DFT results

Compound & Case & Functional & Portion of the band attributable to the stated motion [%] \\
\hline
OH-terminated α-cristobalite SiO2(101) with 4.9 single Si-OH groups per nm² & band of the bend of OH bonded to Si (mixed with the Si-O stretch of OH bonded to Si; motion of the slab's own bonds; the 5th highest in wavenumber of 6 such; one mode per cell) at the reacting site before the step Si-O-H* + HfCl4 → Si-O-HfCl3* + HCl (earlier: SiCl4 binds at O-H and loses Cl as HCl, then H2O replaces the grafted group's Cl with OH, releasing HCl (three times)), 1.6 nm² cell & r2SCAN+rVV10 & 50 \\